Computed values

Compound  Space group  Case  Functional  Remark  Result
CdHg2Zn2Te5  R3m  -  PBEsol  doubtful: differences from other cells or methods may come from unequal k-meshes, smearings or other settings  directionally averaged lattice thermal conductivity κL at room temperature 1.887 W/m·K; lattice thermal conductivity perpendicular to the c axis at room temperature 2.261 W/m·K; c-axis component of the lattice thermal conductivity tensor at room temperature 1.139 W/m·K; mean phonon thermal conductivity κph at room temperature, excluding phonon-isotope scattering 1.901 W/m·K
Ba2MgSe2I2  I4/mmm  -  PBEsol  -  calculated direct band gap 2.220 eV
LaMoN3  #40  at the lattice parameters of YMoN3  PBEsol  -  calculated energy gap 1.03 eV
CsRbLiRhBr6  P3m1  +1.5% biaxial strain in the (11-20) plane  PBEsol  without LO-TO splitting  highest phonon wavenumber at q = 0 (without LO–TO splitting) 280 cm-1
Mg2GeO4  #36  -  r2SCAN+D3(BJ)  -  electron band mass 0.35 m_e
HfNb3PdIn  P1  -  PET-MAD-S 1.6 (machine-learned potential)  -  enthalpy of formation -0.20 eV atom⁻¹
La2Ni2GeAs  #187  -  vdW-DF3-opt2  -  average DOS within approximately ±0.2 eV of the Fermi level 0.654 states/eV per atom
La3In2  #71  -3.6% biaxial strain in (010), no Poisson relaxation  HSE06  without LO-TO splitting  highest phonon wavenumber at q = 0 (without LO–TO splitting) 163 cm-1
ScTaP2  #123  -  SevenNet-0 (machine-learned potential)  -  enthalpy of formation -1.12 eV atom⁻¹
Lu3ScSe3O4  Amm2  on the lattice of Lu3ScS3O4  PBEsol  without LO-TO splitting  highest phonon wavenumber at q = 0 (without LO–TO splitting) 574 cm-1
Ti3C2  #164  -  rev-vdW-DF2  -  enthalpy of formation -0.84 eV atom⁻¹
Ba2Au  P-3m1  +1.5% shear strain between [11-20] and [0001]  r2SCAN+SOC  -  average DOS within approximately ±0.2 eV of the Fermi level 0.830 states/eV per atom; average band velocity magnitude at EF 4.005 10⁵ m/s; E_strain 0.126 meV per atom; shear component of the stress tensor 0.056 GPa
SiGe5P8  #9  -  r2SCAN  -  density ρ 3.500 g/cm³; ⟨dNN⟩ 2.294 Å; unit cell dimension a 9.993 Å; unit cell dimension b 16.91 Å; lattice constant c 7.175 Å; conventional unit cell angle β 90.54 degrees
InGa3Sb3As  #25  -0.75% uniaxial strain parallel to [100]  r2SCAN  without LO-TO splitting  highest phonon wavenumber at q = 0 (without LO–TO splitting) 238 cm-1
Hf4CuGeC2  P-6m2  -  r2SCAN  -  enthalpy of formation -0.72 eV atom⁻¹
CdRh2In  Fm-3m  -  LDA  -  average DOS within approximately ±0.2 eV of the Fermi level 0.348 states/eV per atom; average band velocity magnitude at EF 6.117 10⁵ m/s